r²SCAN gives a 2D form of WTe2 (tungsten telluride) (under +1% of biaxial strain in its plane) an ionization potential of 4.83 eV.